Computed values

When corundum-type Ti₂O₃(0001) (7.0 Å thick film) is calculated with PBE (remark: doubtful: it includes the strain energy of another functional's geometry), the surface energy γ is 1.70 J/m2.

When AlGaAs₂(112̄0) (P3m1, #156) (6.1 Å thick film) is calculated with PBE, the surface energy γ is 0.60 J/m2.

We ran PBEsol on the (110) surface of B2 CoFe (Pm-3m) (4.0 Å film) and found that its electronic DOS in a window of about ±0.2 eV centered on the Fermi energy is 0.778 states/eV per atom, its spin polarization near the Fermi level is -53.60 % and its maximum local spin moment is 2.784 Bohr magnetons.

When SnCuPF (P4/mmm) is calculated with PBEsol, the electronic DOS in a window of about ±0.4 eV centered on the Fermi energy is 0.173 states/eV per atom.

We ran PBE+D3 on 3C-SiC(110) (H-capped slab of thickness 7.7 Å) and found that its CBM depth below vacuum is 3.04 eV.

We ran MACE-MPA-0 (machine-learned potential) on V_{Si}⁰ (site 1 of 2) in ZrHfSi₂O₈ (I4̄m2, #119) (relative to the pure elements, supercell of 36 atoms) and found that its formation energy E_f is 14.38 eV.

We ran r2SCAN+D3(BJ) on Si_{Al} (5-fold site) in Al₃AgLa (I4mm, #107) (1 out of 27) and found that its electronic DOS in a window of about ±0.4 eV centered on the Fermi energy is 0.273 states/eV per atom.

We ran r2SCAN on Ge substituting for Al (site 2 of 3) in ZrAl3 (C2/m) (1 in 24) and found that its lattice parameter a is 5.645 Å, its b-axis lattice constant is 5.646 Å, its unit-cell edge length c is 9.070 Å, its doped-site bond distance d_avg, averaged over the 12 nearest neighbours is 2.941 Å and its relative change in volume per atom is -0.171 %.

When chalcopyrite SnZnAs₂(110) (8.3 Å thick film) is calculated with HSE06, the VBM depth below vacuum is 5.23 eV.

We ran PET-OMAD-S+D3(BJ) (machine-learned potential) on Au substituting for Hg in CdHgTe2 (P3m1) (1 in 9) and found that its ΔE_sub is 0.72 eV.

When α-GeTe(112̄0) (R3m, #160) (10.4 Å thick film) is calculated with PBEsol, the mean nearest-neighbour (NN) spacing is 2.720 Å, the film thickness measured between the outermost atomic centers is 8.232 Å and the minimum atomic pair distance r_min is 2.632 Å.

When Fᵢ⁰ in Sn₂GeSi₃N₈ (Imm2, #44) (simulation box of 28 atoms) is calculated with PBE, the max. displacement of host atoms is 0.155 Å.

When a sheet of HfNCl (Pmmn) (2 layers) is calculated with PBE+D3(BJ), the CBM depth below vacuum is 3.98 eV.

We ran SevenNet-0 (machine-learned potential) on PdMgO₂(101̄0) (R3̄m, #166) (3.5 Å thick film) and found that its surface energy γ is 0.81 J/m2.

When Si₆C₅Sn (Pmm2, #25) is calculated with PBEsol, the atomic volume is 12.1 Å³/atom.

We ran PBE+D3(BJ) on BiSb3Te6 (Cm) and found that its mean interlayer spacing ⟨d⟩ is 9.982 Å.

When Re_{Mo} (site 1 of 3) in Mo₃WS₅Se₃ (Cm, #8) (1 out of 6) is calculated with PBE+D3(BJ), the lattice parameter a is 25.27 Å, the b-axis lattice constant is 3.182 Å, the unit-cell edge length c is 5.508 Å, the doped-site bond distance d_avg, averaged over the 6 nearest neighbours is 2.458 Å and the relative change in volume per atom is -1.106 %.

We ran PBEsol on TiHfO₄ (I4₁/a, #88) (remark: doubtful: the cell and its end members may not have kept one structure) and found that its HfO₂–TiO₂ mixing energy (P42/nmc endmembers as reference) is -59.24 meV per atom.

When v_{S}⁰ (next to 3 V) in VMoS₄ (P6̄m2, #187) (simulation box of 24 atoms) is calculated with PBE+D3(BJ), the mean outward NN displacement Δr around the defect is 0.187 Å and the max. displacement of host atoms is 0.516 Å.

When a neutral Zn vacancy (site 1 of 3) in MgZnSe2 (P3m1) (36-atom cell, from the pure elements) is calculated with PBEsol, the formation energy E_f is 3.58 eV.

When Mo₂Ti₂CN(100) (I4̄m2, #119) (6.3 Å thick film) is calculated with vdW-DF-C09, the calculated bandgap energy is 0.00 eV.

When NiAsP(010) (Pca2₁, #29) (5.6 Å thick film) is calculated with LDA (remark: doubtful), the electronic DOS in a window of about ±0.2 eV centered on the Fermi energy is 0.166 states/eV per atom.

We ran PBEsol on a neutral As-on-In antisite in CuPt-ordered InGaAs2 (R3m) (28-atom cell) and found that its mean outward NN displacement Δr around the defect is -0.017 Å and its max. displacement of host atoms is 0.098 Å.

When the (11-20) surface of wurtzite CdS (P63mc) (6.3 Å film) is calculated with MACE-MPA-0 (machine-learned potential), the surface energy γ is 0.34 J/m2.